First-principles data

orthorhombic Al₅NiPt₂CuCo (space group Amm2, orthorhombic) by HSE06 => N(E) within ~0.4 eV of EF 0.222 states/eV per atom, near-EF spin polarization -3.52 %, maximum spin magnetic moment on a single atom 1.537 μB
tetragonal GaAu₂CaGe (space group P4/nmm, tetragonal) by r2SCAN+SOC => ΔHf -0.56 eV per atom
monoclinic GaAl₃Ca₄O₁₀ (space group Cm, monoclinic) by r2SCAN => Ga–neighbour distance averaged over the 4 closest atoms 1.854 angstrom, Al–neighbour distance averaged over the 4 closest atoms 1.849 angstrom
D022 Pt₃V (space group I4/mmm, tetragonal), Li atom occupying a Pt lattice site (site 2 of 2), substituted fraction x = 1/24 by HSE06 => N(E) within ~0.4 eV of EF 0.501 states/eV per atom, near-EF spin polarization 27.28 %, total magnetic moment per cell 9.953 μB, maximum spin magnetic moment on a single atom 1.895 μB
hexagonal Ir₃HfCa₂ (space group P6₃/mmc, hexagonal), W atom occupying a Hf lattice site, W doping level: 25% by HSE12s => N(E) within ~0.4 eV of EF 0.437 states/eV per atom
orthorhombic Sn₃Si₄Ge₇ (space group Imm2, orthorhombic), neutral Sn vacancy defect (site 3 of 3), 28-atom cell, chemical potentials of the pure elements by HSE06 (remark: doubtful: it includes the strain energy of another functional's geometry) => formation energy E_f 3.05 eV
rhombohedral BiGd₆O₁₂ (space group R3̄, rhombohedral), neutral O self-interstitial, 38-atom cell, chemical potentials of the pure elements by HSE06 (remark: doubtful: it includes the strain energy of another functional's geometry) => formation energy E_f 0.73 eV
KInO2 (space group P63/mmc), (11-20) surface, 5.0 Å film by HSE06 => E_vac − E_VBM 5.10 eV
triclinic RhSi₃As₂ (space group P1, triclinic), Ru atom occupying a Rh lattice site (site 1 of 2), substituted fraction x = 1/6 by r2SCAN => substitution energy E_sub 1.15 eV
B19 WIr (space group Pmma), (001) surface, 4.8 Å film by r2SCAN => mean nearest-neighbor separation 2.661 angstrom, film thickness t from the outermost nuclear positions 2.863 angstrom, minimum distance between any two atoms 2.661 angstrom
orthorhombic Cu₂AgPS₄ (space group Pmn2₁, orthorhombic), Pb atom occupying a Cu lattice site, substituted fraction x = 1/8 by r2SCAN => calculated maximum bandgap in the neighbourhood of the Fermi energy 0.386 eV, calculated HOMO-LUMO gap 0.384 eV
hexagonal Zn₄MnMgSe₆ (space group P6̄, hexagonal) by r2SCAN => magnetic moment 0.42 μB per atom
tetragonal LaMg₅Sr₄ (space group P4/mmm, tetragonal), (110) face, 11.5 Å thick film by HSE06 => electron work function 2.80 eV
monoclinic ZnSn₆CdO₈ (space group Pm, monoclinic), neutral O vacancy defect (site 6 of 8), 32-atom cell, chemical potentials of the pure elements by LDA (remark: doubtful: it includes the strain energy of another functional's geometry) => formation energy E_f 2.83 eV
tetragonal InRh₄Se₈ (space group I4̄m2, tetragonal), Te atom occupying a Se lattice site (4-fold site), substituted fraction x = 1/16 by PBEsol (remark: doubtful: the cell isn't fully relaxed) => N(E) within ~0.4 eV of EF 0.435 states/eV per atom
trigonal WZrC₂ (space group P3, trigonal) by r2SCAN => a 5.382 angstrom, c 5.999 angstrom
cubic Cu₂Pd₆B (space group Fm3̄m, cubic), Ag atom occupying a Pd lattice site, substituted fraction x = 1/24 by HSE06 (remark: doubtful) => N(E) within ~0.4 eV of EF 0.276 states/eV per atom
cubic Sn₄Ir₄Ti₄Li₃Na (space group P4̄3m, cubic) by r2SCAN => effective mass of electrons 0.84 mₑ
Ru3Co2Cu (space group Amm2), (010) surface, 6.6 Å film by PBEsol => mean nearest-neighbor separation 2.460 angstrom, film thickness t from the outermost nuclear positions 5.242 angstrom, minimum distance between any two atoms 2.387 angstrom
orthorhombic Au₆PdMg (space group Fmmm, orthorhombic), (110) face, 7.0 Å thick film by HSE06 => electron work function 4.97 eV
trigonal Zn₅CdMg₂O₈ (space group P3m1, trigonal), neutral Zn vacancy defect (site 1 of 5), 64-atom cell, chemical potentials of the pure elements by r2SCAN => formation energy E_f 6.28 eV
tetragonal Ba₂F₂BrI (space group P4mm, tetragonal), neutral F vacancy defect, 24-atom cell, chemical potentials of the pure elements by PBEsol => formation energy E_f 6.21 eV
SrPb4SeS4 (space group Imm2) by BEEF-vdW => V/N 28.5 Å³ per atom
triclinic Ta₂Bi₄O₁₁ (space group P1̄, triclinic), S atom occupying an O lattice site (site 4 of 11), substituted fraction x = 1/22 by r2SCAN => substitution energy E_sub 2.80 eV